Simulation summary

PBEsol run on rhombohedral Ag2AuIn2Sb (R-3m) (remark: without LO-TO splitting) finished: top optical phonon = 148 cm-1
PBEsol run on orthorhombic Al2La2Sr (Cmmm) finished: longitudinal speed of sound in a polycrystal = 3.456 km/s, transverse speed of sound in a polycrystal = 1.992 km/s, elastic Debye temperature = 205.3 K
PET-OMAD-S (machine-learned potential) run on monoclinic S3Sn4Te (C2/m) finished: shear modulus (Hill average) = 24.36 GPa, Young's modulus (Hill average) = 63.33 GPa, Poisson's ratio (Hill average) = 0.300, longitudinal speed of sound in a polycrystal = 3.861 km/s, transverse speed of sound in a polycrystal = 2.064 km/s, elastic Debye temperature = 233.6 K
PBEsol run on monoclinic CdGeLi2S2Se2 (C2) finished: calculated band gap = 1.74 eV
PBEsol run on tetragonal La2MgO6Si (I4/m), under biaxial strain of +2.4% in the (001) plane (remark: without LO-TO splitting) finished: top optical phonon = 743 cm-1
HISS run on cubic Cu2O (Pn-3m), under 2 GPa finished: calculated smallest direct gap = 2.845 eV; vs lab value: Cu2O (Pn-3m) at ambient pressure: band gap = 2.17 eV (0 K)
PBEsol run on BaTi2P2 (I4/mmm) finished: lowest optical phonon at the zone centre (negative if imaginary) = 91.61 cm⁻¹, resistivity from phonons at 300 K (in the basal plane) = 27.73 μΩ cm, resistivity from phonons at 300 K (along c) = 54.41 μΩ cm, electron-phonon coupling constant λ = 0.408, electrons' mean free path at 300 K = 4.394 nm
BEEF-vdW run on tetragonal Au2PdZn (I-4m2) finished: lowest optical phonon at the zone centre (negative if imaginary) = 84.36 cm⁻¹